Simulation summary

1. Ti4AlC2S (P-6m2): MACE-MPA-0 (machine-learned potential) elastic stiffness coefficient c44 111.2 GPa, Poisson's ratio from the Hill-averaged bulk and shear moduli 0.219, speed of sound (longitudinal, polycrystalline) 8.336 km s⁻¹, polycrystalline transverse sound velocity 5.001 km s⁻¹, Debye temperature from elastic constants 697.3 K
2. PdGa2F6 (Fm-3m): DFT-LDA E_f -1.56 eV/atom
3. AlZrIn6 (P4/mmm): PET-MAD-S 1.6 (machine-learned potential) mean atomic volume 22.5 A^3/atom
4. TiNiAl2 (P4/mmm): DFT (PBEsol) near-Fermi-level density of states (DOS, window half-width ≈ 0.2 eV) 0.601 states/eV per atom, Fermi velocity averaged over the Fermi surface 3.919 10⁵ m/s, arithmetic mean of the Voigt and Reuss shear moduli 80.93 GPa, Young's modulus (Voigt–Reuss–Hill average) 203.3 GPa, elastic stiffness coefficient c11 223.5 GPa, elastic stiffness coefficient c12 92.94 GPa
5. HfTiZrPd (P4mm): DFT (PBEsol) near-Fermi-level density of states (DOS, window half-width ≈ 0.2 eV) 0.891 states/eV per atom, Fermi velocity averaged over the Fermi surface 3.100 10⁵ m/s, arithmetic mean of the Voigt and Reuss shear moduli 50.67 GPa, Young's modulus (Voigt–Reuss–Hill average) 134.5 GPa, elastic stiffness coefficient c11 202.3 GPa, elastic stiffness coefficient c12 85.42 GPa
6. CuAu-ordered Ga2AsSb (P-4m2): PBE0 computed E_gap 1.15 eV [experimental value: GaAs0.5Sb0.5 (alloy, F-43m): band gap 0.81 eV]
7. RaSe2 (C2/c): HSE06 hybrid DFT computed E_gap 1.81 eV
8. Sc2AlGaN4 (C2/m): DFT (PBEsol) polycrystalline transverse sound velocity 5.149 km s⁻¹, Debye temperature from elastic constants 790.2 K
9. Mg4Zn2S3Se3 (P3m1): DFT (PBEsol) density ρ 3.362 g/cm³, ⟨d_NN⟩ 2.439 Å, a 4.026 Å, lattice parameter c 19.74 Å, ⟨d_NN⟩ (Mg site, 4-fold coordination) 2.489 Å
10. InAl4PAs4 (R3m): r2SCAN meta-GGA hole effective mass (harmonic mean over directions) 0.292 m₀
11. Cd3SSeTe (Imm2): DFT-LDA hole effective mass (harmonic mean over directions) 0.120 m₀, arithmetic mean of the Voigt and Reuss shear moduli 16.17 GPa, Young's modulus (Voigt–Reuss–Hill average) 44.14 GPa, Poisson's ratio from the Hill-averaged bulk and shear moduli 0.365, speed of sound (longitudinal, polycrystalline) 3.675 km s⁻¹
12. Ga4In2PSb5 (P3m1), (11-20) biaxial strain, ε = +2.4%: r2SCAN meta-GGA strain energy 10.88 meV per atom, ⟨σ_∥⟩ (tension positive) 2.440 GPa
13. ordered RhCd0.5Mg1.5 (Cmmm): DFT (PBEsol) (remark: without LO-TO splitting) maximum zone-center phonon frequency (no LO-TO splitting) 315 1/cm
14. ZrTiSnTe6 (P3m1): DFT-LDA mean atomic volume 28.4 A^3/atom
15. BeZn3SSe3 (P3m1): PET-MAD-S 1.6 (machine-learned potential) arithmetic mean of the Voigt and Reuss shear moduli 34.09 GPa, Young's modulus (Voigt–Reuss–Hill average) 87.44 GPa, elastic stiffness coefficient c11 112.6 GPa, elastic stiffness coefficient c12 46.97 GPa, elastic stiffness coefficient c13 35.53 GPa, elastic stiffness coefficient c33 142.2 GPa
16. Sr3Al2P4 (C2/c): DFT (PBEsol) E_f -1.02 eV/atom